rev-vdW-DF2 predicts that the reaction Rh(hfac)(CO)2* → Rh(hfac)(CO)* + CO* on Rh(211) precovered with 1.1 hfac per nm² (1.78 nm² cell, hfac: hexafluoroacetylacetonate) (remark: this method missed its lab check on clean surfaces' barriers) has an activation energy (E$_{a}$) relative to the adsorbed reactant state of 0.12 eV and an E$_{a}$,app (from the gas-phase reactant) of -3.23 eV.
r2SCAN+rVV10//rev-vdW-DF2 predicts that SiICH$_{2}$CHCH$_{2}$* → CH$_{2}$CHCH$_{2}$* + SiI* on the Ni/Si-terminated NiSi(010) surface (b < a < c) (remark: the same calculation in rev-vdW-DF2 missed its lab check; the saddle has no imaginary mode on a rigid slab; the barrier may be too low, as DFT didn't follow the whole path) has an activation energy (E$_{a}$) relative to the adsorbed reactant state of 1.19 eV.
RPBE//rev-vdW-DF2 predicts that Ni(C$_{2}$H$_{5}$)Cl(ads) → NiCl(ads) + C$_{2}$H$_{5}$(ads) on NiAl(100) with Al termination has an activation energy (E$_{a}$) relative to the adsorbed reactant state of 0.47 eV.
optB88-vdW//rev-vdW-DF2 gives the dissociation of adsorbed CH$_{3}$CH(CH$_{3}$)OH into adsorbed CH$_{3}$C(CH$_{3}$)OH and H on Br-precovered Mo(110) (5.3 Br atoms per nm²) (supercell area of 1.12 nm²) (remark: the same calculation in rev-vdW-DF2 missed its lab check on clean surfaces' barriers; the layer rearranges into a higher form than its reference, and a lower one may exist) an activation energy (E$_{a}$) relative to the adsorbed reactant state of 1.45 eV, an E$_{a}$,app (from the gas-phase reactant) of 0.56 eV and a TS energy shift, covered minus clean surface, gas-referenced of 0.68 eV.
r2SCAN+rVV10//rev-vdW-DF2 gives SiH$_{3}$N(CH$_{3}$)$_{2}$* → SiH$_{2}$N(CH$_{3}$)$_{2}$* + H* on the Si-terminated MnP-type RhSi(011) surface (b < a < c setting) with 12.6 Si nm⁻² preadsorbed (supercell area of 1.58 nm²) (remark: the same calculation in rev-vdW-DF2 missed its lab check on clean surfaces' barriers; the search may have missed a lower arrangement of the layer) an activation energy (E$_{a}$) relative to the adsorbed reactant state of 0.34 eV and an E$_{a}$,app (from the gas-phase reactant) of -0.65 eV.
optB88-vdW//rev-vdW-DF2 gives the reaction Hf(HCl)Cp(NH)Cl* → HfCp(NH)Cl* + HCl* on Hf/N-terminated HfN(100) (remark: the same calculation in rev-vdW-DF2 missed its lab check; only an estimate, as no saddle converged; a reactant or product has no intact minimum) an activation energy (E$_{a}$) relative to the adsorbed reactant state of 0.14 eV.
RPBE//rev-vdW-DF2 gives the Si$_{2}$Cl$_{6}$* → SiCl$_{2}$SiCl$_{3}$* + Cl* step on PtSi(011) with Si termination, axes b < a < c, and 5.1 F per nm² preadsorbed (supercell area of 1.58 nm²) (remark: the layer rearranges into a higher form than its reference, and a lower one may exist; the reactant is unbound in this method, so this means little) an activation energy (E$_{a}$) relative to the adsorbed reactant state of 3.79 eV.
optB88-vdW//rev-vdW-DF2 gives the reaction AlH3(N(CH3)3)* → AlH2(N(CH3)3)* + H* on Al/Sc-terminated Al3Sc(111) precovered with 2.5 (MeCp) per nm² (2.03 nm² cell) (remark: the same calculation in rev-vdW-DF2 missed its lab check on clean surfaces' barriers; the surface itself rearranges; the layer rearranges into a higher form than its reference, and a lower one may exist; it may split as it lands; may include a further rebuilding of the surface) an activation energy (E$_{a}$) relative to the adsorbed reactant state of 0.35 eV.
optB88-vdW//rev-vdW-DF2 gives the reaction SiH2I2* → SiH2I* + I* on Ni-terminated δ-Ni2Si(100) (axes b < a < c) precovered with 5.7 Cl per nm² (1.05 nm² cell) (remark: the same calculation in rev-vdW-DF2 missed its lab check on clean surfaces' barriers; an adsorbed state may be short-lived; it may split as it lands) an activation energy (E$_{a}$) relative to the adsorbed reactant state of 0.43 eV.
optB88-vdW//rev-vdW-DF2 gives Ru(CO)$_{5}$* → Ru(CO)$_{4}$* + CO* on RuAl(100) with Al termination and a CO precoverage of 6.2 per nm² (supercell area of 1.61 nm²) (remark: the same calculation in rev-vdW-DF2 missed its lab check on clean surfaces' barriers) an activation energy (E$_{a}$) relative to the adsorbed reactant state of 0.17 eV and a TS energy shift, covered minus clean surface, gas-referenced of -0.06 eV.
rev-vdW-DF2 predicts that the reaction Ru(CH3)Cp(CO)2* → Ru(CH2)Cp(CO)2* + H* on Ru(0001) precovered with 10.1 H per nm² (1.59 nm² cell) (remark: this method missed its lab check on clean surfaces' barriers; the search may have missed a lower arrangement of the layer) has an activation energy (E$_{a}$) relative to the adsorbed reactant state of 0.51 eV, an E$_{a}$,app (from the gas-phase reactant) of -2.00 eV and a TS energy shift, covered minus clean surface, gas-referenced of 0.52 eV.
RPBE//rev-vdW-DF2 gives the reaction SiH2OC(CH3)(CHC(CH3)(O))* → acac* + SiH2* on Ir(100) (acac: acetylacetonate) (remark: the saddle is mainly another motion than the bond's breaking; further bonds break past the saddle) an activation energy (E$_{a}$) relative to the adsorbed reactant state of 0.26 eV.